a free-standing (110) film of 6 cation layers cut from tetragonal (P42/nmc) HfO2, indexed on a 3.6 × 3.6 × 5.2 Å cell, with 1 HCl taken up on each face per 26 Å² cell | r²SCAN+rVV10 (remark: not checked against measurements; the film left that phase as it relaxed, and what it became depends on the search; the bare film was held to its symmetry) | adsorption energy per HCl relative to the bare film (negative if favorable): -3.189 eV
polar o-phase (Pca21) ZrO2 (001) film with 6 layers of metal ions and vacuum on both sides, polar axis along c, uptake of 1 HCl per face per 27 Å² cell, face polarity as cut | one-shot HSE06 on r²SCAN+rVV10 orbitals and geometries (remark: not checked against measurements; the film left that phase as it relaxed, and what it became depends on the search; rough, as the bare film leaves this phase) | adsorption energy per HCl relative to the bare film (negative if favorable): -1.523 eV
polar o-phase (Pca21) Hf0.5Zr0.5O2 (111) film with 5 layers of metal ions and vacuum on both sides, polar c axis, layer-by-layer Hf/Zr ordering, 1 adsorbed H2O per face per 45 Å² surface unit cell | r²SCAN on r²SCAN+rVV10 geometries (remark: the same calculation in r2SCAN+rVV10 missed its lab check; includes the effect of the field from its faces' net charge) | adsorption energy per H2O relative to the bare film (negative if favorable): -1.585 eV